First-principles data

Formula  Space group  Case  Functional  Remark  Result
TaNbC2  P31m, No. 157  -  HSE06 hybrid DFT  -  density of states within about 0.4 eV of the Fermi energy 0.334 states/eV per atom
CaAs  P-62m  (10-10) surface, 18.0 Å film  DFT-LDA  -  density of states within about 0.2 eV of the Fermi energy 0.187 states/eV per atom
AlSn4  -  thin film exposing the (001) face, about 13 Å thick, with Pb for the outermost Sn  DFT-LDA  -  E_vac − EF 3.94 eV
Sc2PbZrO6  Pmn21, No. 31  V_Zr^0, 40-atom cell  DFT (PBEsol)  doubtful  calculated widest band gap in the vicinity of the Fermi level 2.010 eV